We ran scalar-relativistic MP2 on a free pair of neutral phosphorus and antimony atoms (lowest electronic state found, relative to the separate atoms) (remark: not checked against measurements) and found that its pair potential V(r) at r = 1.3 Å is 36.58 eV, its pair potential V(r) at r = 1.4 Å is 23.27 eV, its pair potential V(r) at r = 1.5 Å is 13.86 eV, its pair potential V(r) at r = 1.6 Å is 7.312 eV, its pair potential V(r) at r = 1.8 Å is -0.008 eV and its pair potential V(r) at r = 2 Å is -2.844 eV.
When the reaction OH* + OctPO3H2 → C8H18O3P* + H2O (OctPO3H2 = octylphosphonic acid) on amorphous SiO2 with 4.1 OH/nm² (2.90 nm² cell, gas at 10 Pa) is calculated with transition-state theory on rev-vdW-DF2//r²SCAN+rVV10 (remark: this method missed its lab check on sticking probabilities; one patch of a glass that a learned potential made; the slab has a lower form; with estimated vibrations), the log10(net TOF / s⁻¹) at 150 °C, without competing reactions is 0.3, the log10(net TOF / s⁻¹) at 250 °C, without competing reactions is 1.0, the log10(net TOF / s⁻¹) at 350 °C, without competing reactions is -0.1 and the log10(net TOF / s⁻¹) at 450 °C, without competing reactions is -0.8.
We ran HSE06 on r²SCAN geometries on an O atom (bonded to 1 In and 2 Ga; 3.23 Å from the defect) at an O vacancy holding two H (charge +2; as one H on metal and a hydroxyl; the missing O was bonded to 3 In and 1 Zn; nearest metals In at 1.8 Å, Zn at 2.0 Å, In at 2.4 Å, In at 2.6 Å and Ga at 3.5 Å) in InGaZnO4 in the amorphous state (remark: such values missed their lab check; a learned potential made the glass; includes a lasting rearrangement of the glass) and found that its ¹⁷O quadrupole coupling constant (C_Q) is 4.28 MHz.
We ran harmonic transition-state theory on optB88-vdW//rev-vdW-DF2 on cyclo[CCH(O)CHCH2CHCH]* + * → cyclo[CCH(O)CHCHCHCH]* + H* over Ir(211) (remark: the same calculation in rev-vdW-DF2 missed its lab check on barriers) and found that its log10 of the rate constant of the forward reaction in s⁻¹ at 200 °C is 7.6, its log10 of the rate constant of the forward reaction in s⁻¹ at 300 °C is 8.7, its log10 of the rate constant of the forward reaction in s⁻¹ at 400 °C is 9.4 and its log10 of the site-normalized backward rate constant in s⁻¹ at unit coverages, 300 °C is 4.3.
When neutral aqueous hydrolysis of InF2(H2O)–OIn(OH)2(H2O) (a cluster mimicking In2O3) at the In–O bond (3 further explicit waters, in pure water, hydrolysis) is calculated with r²SCAN-D4/SMD//B3LYP-D4 (remark: this method missed its lab check; includes the metal's uptake of water; the metal may hold too few waters; forms with a further bridge, which can be much lower, were left out), the ΔG of the reactant complex vs. separated reactants (25 °C) is -69.3 kJ mol⁻¹, the transition-state Gibbs energy with respect to the separated reactants (In–O scission, 25 °C) is -22.1 kJ mol⁻¹ and the Gibbs free energy of the product complex relative to the separated reactants at 25 °C is -50.4 kJ mol⁻¹.
When the gas-phase dissociative electron attachment e⁻ + C5F12 → n-C3F7⁻ + C2F5 (parent molecule: perfluoropentane) is calculated with ωB97M-V//ωB97X-D3(BJ) (remark: not checked against measurements), the reaction threshold energy from thermochemistry at 0 K is 1.67 eV.
When a layer of F adatoms on the Si-terminated (10-11) surface of hexagonal MoSi2 (1.07 nm² cell) is calculated with optB88-vdW//rev-vdW-DF2 (remark: not checked against measurements; the surface itself rearranges), the ΔEf per adsorbate at 3.7 nm^-2 vs. F2(g), mean is -4.00 eV, the ΔEf per adsorbate at 7.5 nm^-2 vs. F2(g), mean is -4.04 eV and the ΔEf per adsorbate at 11.2 nm^-2 vs. F2(g), mean is -4.05 eV.
We ran GGA-PBEsol on La3Pd4Si4 in Immm (r2SCAN structure, axes a < b < c) and found that its average Fermi velocity is 3.94 ×10⁵ m/s.
We ran rev-vdW-DF2 on C2H6 adsorbed at the Ni-terminated (100) face of δ-Ni2Si, with axes b < a < c (remark: this method missed its lab check) and found that its surface binding energy of the adsorbate, Eb (negative if bound) is -0.38 eV and its ΔE_form (ref. CH4(g) and H2(g)) is 0.34 eV.
We ran LDA on r²SCAN+rVV10 geometries on the (31-40)-plane 180° domain wall of wz-MgS (an IDB* with a kink every 3½ cells, whose step moves those kinks) (remark: not checked against measurements) and found that its domain wall formation energy per unit area is 99.6 mJ/m² and its domain-wall migration barrier per unit area is 47.8 mJ/m².
We ran rev-vdW-DF2//r²SCAN+rVV10 on the reaction O-H* + HfCpCl3 → O-Hf(C5H5)Cl2* + HCl (HfCpCl3 = trichloro(cyclopentadienyl)hafnium) on Cu2O(100) with 5.6 bridging OH per 100 Å² (model for the native oxide on copper) (1.43 nm² cell) (remark: r2SCAN+rVV10 missed its lab check on barriers; includes a rearrangement of the surface) and found that its activation barrier from the adsorbed state is 0.65 eV.
We ran r²SCAN+rVV10 on the reaction Si-CH3 + HF → Si-F + CH4 of one molecule with one Si-CH3 bond in a-SiCN:H with 39 at.% H (modeled as Si36N22C28H54) (at one 1.86 Å bond picked as typical, with the attacked Si bonded to 3 N and 1 C, and the leaving C to 3 H and 1 Si at angles of 109°, 112° and 113° to the bond) (remark: not checked against measurements; the glass is a bond-switching model) and found that its pre-reactive complex energy relative to the separated reactants (free molecule and empty glass) is -0.52 eV.
We ran PBE0-D3(BJ)//ωB97X-D3(BJ) on the gas-phase dissociation Mn(MeCp)(CO)2 → Mn(CO)2 + MeCp (remark: not checked against measurements; a ground state's spin is unsure) and found that its D_0 is 3.31 eV.
We ran LAK on r²SCAN geometries on an O atom (bonded to 4 Zn; 2.77 Å from the defect) at interstitial H (charge -1; as a hydroxyl; nearest metals Zn at 2.4 Å, Zn at 2.5 Å, Zn at 2.5 Å, Zn at 2.6 Å and Zn at 2.7 Å) in non-crystalline In-Zn oxide of metal composition In:Zn = 1:5 (remark: such values missed their lab check; a learned potential made the glass; metals trap two of the electrons, and in HSE06 such forms are almost never as stable as charge +1; includes a lasting rearrangement of the glass) and found that its ¹⁷O quadrupole coupling constant (C_Q) is 1.81 MHz.
We ran DD-PBE0 on the molecular O2 interstitial defect in amorphous InZnO (In/Zn = 1/1) (at a site beside a void where it rests at charge 0 as a triplet O2 molecule, with O bonded to In at 2.60 Å, and O bonded to Zn at 2.29 Å, Zn at 2.40 Å) (remark: a learned potential made the glass; not checked against measurements, and a related check on crystals missed; one site in one model; includes a lasting rearrangement of the glass) and found that its effective two-electron correlation energy (U_eff) is 0.86 eV.
When the reaction [C4H10O3P]* + MoCl5 → Cl* + [C4H10O3P]MoCl4* at a full inhibitor layer of butylphosphonic acid (bound by BuPO3H2 → PC4H10O3* + ½ H2; 5.7 per nm²), less one molecule per cell, on bare Ru(0001) (1.57 nm² cell) is calculated with rev-vdW-DF2//r²SCAN+rVV10 (remark: not checked against measurements; includes a rearrangement of the surface; the reference layer relaxed to a lower form; the top may be a constrained point on the way into the layer), the ΔE‡ relative to the separated reactants is -0.36 eV.
We ran PBE0-D3(BJ)//ωB97X-D3(BJ) on the gas-phase ion-pair formation e⁻ + NbCl4(NHMe) → NbCl4⁻ + NHMe⁺ (rearranged) + e⁻ (remark: not checked against measurements) and found that its reaction threshold energy from thermochemistry at 0 K is 6.08 eV.
When a Si atom (in Cl3Si; bonded to 3 Cl, and to O of the surface) of reacted SiCl4 (split into Cl3Si (on O and Zr) and Cl (on Zr)) on bare m-ZrO2(-111) surface (coverage 0.75 per nm²) is calculated with r²SCAN ΔSCF on r²SCAN+rVV10 geometries (remark: its lab check passed, but had no case like this; other products may be lower), the binding energy Eb of the silicon 2p3/2 level with respect to the vacuum level of the surface without adsorbates (calibrated to one measured line) is 108.79 eV.
We ran r²SCAN on a vanadium-for-hafnium substitution in monoclinic hafnia in P2_1/c (net spin 1 μB at charge 0 and 2 μB at charge -1) (remark: the host also self-traps holes; such values missed their lab check) and found that its emission FWHM at 0 K for hole capture in charge state -1 is 0.50 eV.
When the gas-phase RhCl(CO) + CH4 → RhH(CH3)Cl(CO) oxidative addition transition state (singlet path) is calculated with ωB97X-D3(BJ), the imaginary frequency ν‡ (absolute value) is 863 1/cm and the q_Hirshfeld (first reactant fragment) is -0.07 e.
We ran transition-state theory on CCSD(T)//PBE0-D3(BJ) on the gas-phase reaction Bi(NEtMe)3 + NH3 → Bi(NH2)(NEtMe)2 + HNEtMe (remark: not checked against measurements; the barrier from the reactants' complex may be much higher) and found that its log10(k′/s⁻¹), with k′ the pseudo-first-order rate constant at 100 Pa co-reactant and 200 °C is -4.8, its log10(k′/s⁻¹), with k′ the pseudo-first-order rate constant at 100 Pa co-reactant and 300 °C is -3.6 and its log10(k′/s⁻¹), with k′ the pseudo-first-order rate constant at 100 Pa co-reactant and 400 °C is -2.6.
We ran GGA-PBEsol on orthorhombic ZrO2 (Pca21, No. 29) with 6.25% of its cations replaced by Y, one (001) cation plane being filled before the adjacent one is started, and 1.56% of its O sites left vacant to balance the charge (stress-free, Zr30Y2O63 cell) (remark: not checked against measurements) and found that its VRH bulk modulus is 207 GPa and its Hill shear modulus, GH is 92 GPa.
When rutile-structured TiO2 with 2 indium substituted for titanium and 1 missing oxygen atom per 8 formula units (lowest arrangement found, stress-free, space group Imm2, the ideal rutile cell's axes a ≤ b) is calculated with LDA (remark: the same calculation in r2SCAN+rVV10 missed its lab check; undoped rutile TiO2 comes out much too soft), the soft-mode frequency along the a axis is 219 1/cm, the soft-mode wavenumber along b is 219 1/cm, the frequency of the soft mode polarized along c is 257 1/cm, the fraction of the a-axis ionic permittivity due to the soft mode is 0.28, the fractional soft-mode contribution to ε_ion along b is 0.28 and the soft-mode fraction of the ionic dielectric constant along c is 0.20.
When a Ga atom (neighbours O at 1.80, 1.82, 1.85 and 2.01 Å; nearest metal Zn at 2.87 Å; 2.4 Å from the defect) at interstitial H (charge +1; as a hydroxyl; nearest metals Ga at 2.4 Å, In at 2.6 Å, In at 2.6 Å, Zn at 2.7 Å and Zn at 2.9 Å) in amorphous In-Ga-Zn oxide (In:Ga:Zn = 1:3:6) is calculated with LAK ΔSCF on r²SCAN geometries (remark: not checked against measurements; a learned potential made the glass; without the cell's charged background, about 0.2 eV higher per unit of positive charge), the Ga 2p binding energy relative to the average for gallium in the defect-free film is 0.08 eV.